compound  symmetry  system  method  remark  result
amorphous InGaZnO$_4$ with a surface OH density of 6.9 nm⁻²  -  band of the bend of OH bonded to Al, Ga and In (the lower in wavenumber of 2 such; one mode per cell) at the reacting site after the step O-H* + O-AlMe2* → (O)2AlMe* + CH4 (earlier: AlMe3 monomer binds at O-H and loses Me as CH4), 1.2 nm² cell  DFT-PBEsol  such values missed their lab check in r2SCAN+rVV10; one small patch, and a learned potential made the glass; another conformer than in r2SCAN+rVV10; the product may have lower forms  harmonic wavenumber 933 cm-1
clean (110) surface of molybdenum  -  band of the antisymmetric deformation of CH3 bonded to Al and Mo (the lower in wavenumber of 2 such; one mode per cell) at the reacting site after the step AlMe3 → AlMe2* + Me*, 1.1 nm² cell  r2SCAN+rVV10  not checked against measurements; the product may have lower forms  infrared intensity (per cell, field normal to the surface) 0.0 km/mol
the reaction Co(iPr-dad)2(g) + 10 H2(g) → Co(s) + 4 HCN(g) + 12 CH4(g)  -  iPr-dad: 1,4-diisopropyl-1,4-diazabutadiene  RPBE//rev-vdW-DF2  this method missed its lab check, putting depositions too far uphill  electronic reaction energy -6.82 eV; reaction free energy with each gas at 1 bar (200 °C) -10.78 eV; reaction free energy with each gas at 1 bar (300 °C) -11.74 eV; reaction free energy with each gas at 1 bar (400 °C) -12.66 eV
polar orthorhombic (Pca21) HfO2 with Nd on 6.25% of the cation sites and compensating vacancies on 1.56% of the O sites  -  (111) film at 0% biaxial strain, one quasi-random Hf30Nd2O63 cell, uniform polarization reversal with oxygen crossing the cation planes, through Pbcm  DFT-PBEsol  not checked against measurements  switching barrier 154.7 meV per formula unit; energy of the reversed state relative to the start, with the dopants left in place 4.4 meV per formula unit; spontaneous polarization (half the charge switched along c) 66.7 μC/cm²
orthorhombic Hf$_{0.5}$Zr$_{0.5}$O$_2$(100) film on an amorphous SiO$_2$ substrate  -  Hf atom (bonded to 5 O at 1.97 to 2.09 Å; 3.8 Å from the defect's centre; 1.5 Å into the orthorhombic Hf0.5Zr0.5O2 from the interface) at an O vacancy with added N (charge +5; 1.0 Å into the amorphous SiO2 from the interface) in a stack  r2SCAN ΔSCF on HSE06 geometries  atoms' shifts narrowly missed their lab check; one small model of the interface; the alloy is an ordered stand-in; includes a wider rearrangement of the stack; atoms move off their sites; the passivant doesn't stay bonded at the defect; the frozen core made Hf's shifts 21% too large in test molecules  core-level Hf 4f binding-energy shift (relative to the same atom without the defect) 1.09 eV
monoclinic hafnia  -  Ba$_\text{Hf}$-H$_\text{i}$ pair, charge 0, spin 1/2, about C1 symmetry, nucleus: O with 1 O at 2.04 Å and 4 Hf at 2.12 to 2.77 Å, with the most spin  DFT-HSE06  this charge is never the stable one  principal ¹⁷O hyperfine value (smallest in size) 2.06 MHz; principal ¹⁷O hyperfine value (middle in size) 3.77 MHz; principal ¹⁷O hyperfine value (largest in size) -259 MHz; core-polarization part of the isotropic ¹⁷O hyperfine coupling 75.2 MHz
rhodium silicide (RhSi)  Pnma  Ti$_\text{i}$ center  optB86b-vdW on r2SCAN geometries  not checked against measurements  solution energy (against bulk Ti) 2.52 eV
initially bare Pd(111), after adsorbing 5.1 Br per nm²  -  0.79 nm² cell  rev-vdW-DF2//r2SCAN+rVV10  its electronic state is in doubt; r2SCAN+rVV10 missed its lab check on level shifts; r2SCAN+rVV10's magnetism here may be an artefact  work function 5.37 eV; change in work function from the unmodified surface -0.13 eV
sapphire (aluminum oxide)  -  Si$_\text{Al}$-Si$_\text{Al}$ pair, in its lowest form at each charge  DD-r2SCAN  the pair may not be bound; not checked against measurements  relaxation volume (charge +2, Fermi level at the valence band top) -4.4 Å³; relaxation volume (charge +2, Fermi level at the conduction band bottom) 11.7 Å³; slope of the formation energy with tensile biaxial strain in the (001) plane (charge +2, Fermi level at the valence band top) 297 meV/%; slope of the formation energy with tensile strain under uniaxial stress along [100] (charge +2, Fermi level at the valence band top, minimum over orientations) 104 meV/%; slope of the formation energy with tensile strain under uniaxial stress along [100] (charge +2, Fermi level at the valence band top, maximum over orientations) 107 meV/%
amorphous GaZnO_x (Ga/Zn = 1/2)  -  O atom (bonded to 1 Ga and 3 Zn at 1.81 to 2.10 Å), defect-free, quenched sample 3  r2SCAN with semicore states  such values missed their lab check; a learned potential made the glass  quadrupole coupling C_Q of ¹⁷O 3.34 MHz
(110)-oriented NiF$_2$ surface  -  reaction Ni* + 2 F* + 2 C2H6(g) → Ni vacancy + Ni(C2H5)2(g) + 2 HF(g) at a top Ni atom (originally bonded to 5 F), 1.20 nm² cell  HSE06-D3(BJ)//r2SCAN+rVV10  r2SCAN+rVV10 missed its lab check on which materials etch  overall reaction energy per atom removed 7.34 eV
near-interface V_O–F complex for SiO$_2$ on polar-face 4H-SiC  -  5.0 Å into the amorphous SiO2 from interface 1, the Si face, (0001), of 4H-SiC against SiO2  DFT-HSE06  one site in one model; not checked against measurements  passivation reaction energy (negative if exothermic) exchanging atoms with F2 molecules (Fermi level at mid-gap of 4H-SiC) -4.50 eV; passivation reaction energy (negative if exothermic) from HF, releasing 1/2 H2 (Fermi level at mid-gap of 4H-SiC) -1.59 eV
hydrogen-free silicon oxycarbide glass with 9 atomic percent carbon (simulated as Si$_{42}$C$_{10}$O$_{64}$)  -  reaction Si-C + HCl → Si-Cl + H-C of one molecule with one Si-C bond, at one 1.89 Å bond picked as typical, with the attacked Si bonded to 3 O and 1 C, and the leaving C to 4 Si at angles of 107°, 114° and 117° to the bond  PBE0-D3(BJ) on r2SCAN+rVV10 geometries  not checked against measurements; the glass is a bond-switching model  energy of the molecule beside the bond before it reacts (relative to the free gas and the empty glass) 0.94 eV
the gas-phase insertion YCl3 + SiCl2 → Y(SiCl3)Cl2  -  -  ωB97M-V//ωB97X-D3(BJ)  this method missed its lab check on transition metals' reaction enthalpies; a species has a lower isomer; the bond is only partly broken in the product  reaction enthalpy at 298 K -76.5 kJ/mol; Gibbs energy of reaction at 100 °C and 1 bar -15.6 kJ/mol; Gibbs energy of reaction at 200 °C and 1 bar 1.5 kJ/mol; Gibbs energy of reaction at 300 °C and 1 bar 18.5 kJ/mol; Gibbs energy of reaction at 400 °C and 1 bar 35.5 kJ/mol
single Zn atom on free-standing ML 1H-MoTe$_2$ with one empty Te column  -  where it lands  r2SCAN+rVV10  this method missed its lab check  distance from the sheet's mid-plane 1.83 Å
rutile TiO2 with 1 Sc for Ti and 1 Sb for Ti in 16 formula units  -  lowest arrangement found, stress-free, space group Fmm2, the ideal rutile cell's axes a ≤ b, single domain at 0 K and fixed strain  DFT-PBEsol  the same calculation in r2SCAN+rVV10 missed its lab check; functionals disagree on whether it's polar; the cell is polar, so this may be a frozen ferroelectric's response; undoped rutile TiO2 comes out much too soft  permittivity between fields of ±1 MV/cm (along b) 253; polarization induced by 1 MV/cm (along b) 22.35 μC/cm²; energy density stored at 1 MV/cm (along b) 6.38 J/cm³
α-cristobalite SiO2(101) with 2.4 OSiMe3 and 2.4 OH per nm²  -  N atom (in a molecule with no bond to the surface; bonded to 2 H and C; accepting an H bond from O, donating 2 H bonds to O) of intact adsorbed (3-aminopropyl)triethoxysilane, coverage 0.61 per nm²  PBEsol ΔSCF on r2SCAN+rVV10 geometries  not checked against measurements; one of several forms of this termination  core-level N 1s binding-energy shift (relative to N bonded to 2 H and C in gaseous APTES) -0.69 eV
HZO (HfZrO$_4$)  Pc  N$_\text{O}$-Ta$_\text{Hf}$ pair, polar orthorhombic phase, Hf and Zr in alternate (001) planes, charge -2, at a 4-fold site of O, C1 symmetry, atom: the defect's N, with 1 Ta, 2 Zr, 1 Hf and 4 O as neighbours  RPBE at r2SCAN's lattice  -  single-atom (Einstein) wavenumber (stiffest axis, with all other atoms held) 678 cm-1
SiClF$_2$(ads) → SiClF(ads) + F(ads) on HfSi(210) (Si termination, b < c < a setting)  -  -  optB88-vdW//rev-vdW-DF2  the same calculation in rev-vdW-DF2 missed its lab check  activation barrier from the adsorbed reactant 0.30 eV
Ge3≡Ge• dangling bond near the HfO$_2$/Ge(001) interface  -  0.7 Å into the Ge from interface 2, the lower (001) face of Ge against HfO2, total charge 0, reaction: Ge-H + HF → Ge-F + H2  RPBE  one path at one site in one model; an end point may not be fully relaxed; not checked against measurements  energy of the final state relative to the neutral passivated site alone and HF in the gas -0.01 eV; reaction energy from separated reactants to separated products -0.35 eV
Pt_S in free-standing monolayer 1T-HfS$_2$  -  -  r2SCAN+rVV10  the same atoms are lower as another defect; an unsure charge correction; such values missed their lab check  transition level above valence band (+2/0) -0.28 eV; transition level below conduction band (+2/0) 1.91 eV; transition level relative to the vacuum level (+2/0) -6.99 eV
tantalum mononitride (TaN)  Fm-3m  cleavage fracture on (111) planes, cut between atomic planes 1.27 Å apart, with Ta outermost on one side and N on the other, reconstructed in a cell of 3.11 × 5.38 Å  RPBE on rescaled r2SCAN geometries  not checked against measurements; in r2SCAN the structure is unstable, or nearly so, even before it's strained; may depend on the slab's thickness; the slab may have begun to change phase, so it may depend on the thickness; the clean faces are a reconstruction, which may need heat to form; the slab has begun to turn into another phase  relaxed work of separation (both faces together, for the lowest structure found in r2SCAN) 0.255 J/m²
AlN in the NaCl (B1) structure containing 8.33% antimony on the metal sites  -  stress-free, one quasi-random Al44Sb4N48 cell  r2SCAN+rVV10  -  mean Bader charge of Al 2.53 e; mean Bader charge of Sb 1.67 e; mean Bader charge of N -2.46 e
a-InGaZnO (In:Ga:Zn = 2:1:3)  -  O atom (bonded to 2 In and 2 Zn at 1.96 to 2.25 Å), defect-free, quenched sample 3  LAK on r2SCAN geometries  such values missed their lab check; a learned potential made the glass  quadrupole coupling C_Q of ¹⁷O 2.56 MHz
molybdenum mononitride (MoN)  Pnma  Os$_\text{i}$ center  PBEsol on r2SCAN geometries  not checked against measurements; the perfect host can distort, which makes this less sure  solution energy (against bulk Os) 8.01 eV
cubic boron nitride  -  Cr$_\text{i}$ center, neutral, 1e20 defects/cm³  r2SCAN + T-matrix and Boltzmann transport  this method missed its lab check; rough, as an atom is too loosely held to be harmonic  mean phonon-defect scattering rate from the force-constant change alone (3 THz) 150 ns⁻¹; mean phonon-defect scattering rate from the force-constant change alone (4 THz) 62 ns⁻¹; mean phonon-defect scattering rate from the force-constant change alone (6 THz) 72 ns⁻¹; mean phonon-defect scattering rate from the force-constant change alone (8 THz) 250 ns⁻¹; mean phonon-defect scattering rate from the force-constant change alone (12 THz) 230 ns⁻¹; mean phonon-defect scattering rate from the force-constant change alone (16 THz) 230 ns⁻¹
N dangling bond bonded to two Ga and one Al, close to the interface of Si$_3$N$_4$ on polar Al$_{0.25}$Ga$_{0.75}$N faces  -  1.1 Å into the Al0.25Ga0.75N from interface 2, the N face, (000-1), of Al0.25Ga0.75N against Si3N4  DFT-r2SCAN  one site in one model; the same calculation in HSE06 failed its lab check on Si and SiC  transition level above valence band of Al0.25Ga0.75N (0/-1) 1.08 eV
polar orthorhombic (Pca21) Hf$_{0.5}$Zr$_{0.5}$O$_2$ with Sc on 3.12% of the cation sites and F on 1.56% of the anion sites  -  stress-free, one quasi-random Zr16Hf15ScO63F cell, single domain, axis 1 the long one and 3 along the polarization as counted from fluorite  DFT-PBEsol  not checked against measurements  elastic constant C11 376 GPa; elastic constant C22 383 GPa; elastic constant C33 375 GPa; elastic constant C23 128 GPa; elastic constant C13 114 GPa; elastic constant C12 148 GPa
1 ML H on diamond(111), i.e. one H atom per top-layer C atom  -  etch step (*C)3CH + H2O(g) → (*C)2CH(OH) + *CH (H2O breaking the C-C back bond), 0.88 nm² cell  r2SCAN+rVV10  -  length of the new C-O bond in the product 1.42 Å; length of the new C-H bond in the product 1.03 Å
aqueous cleavage of the Si-O bond of SiF3-OAs(OH)2 (a cluster model of arsenic-doped oxide) by water (helped by H3PO4)  -  3 further explicit waters, etchant at 1 mol/L, associative path  ωB97M-V/C-PCM//B3LYP-D4  this method missed its lab check  Gibbs energy of the reactant complex relative to the separated reactants (25 °C) 23.9 kJ/mol
palladium monosilicide (PdSi)  Pnma  Cl at a vacancy of Si near Si on Pd's site  RPBE + defect scattering theory  not checked against measurements; less reliable, as a host atom has left its site  residual resistivity in the dilute limit (averaged over directions) 48.8 μΩ cm per at.%
cadmium telluride (CdTe)  F-43m  in shear on (001) along [100], other stresses relaxed  DFT-PBEsol  -  true shear stress (at 28% shear strain) 4.01 GPa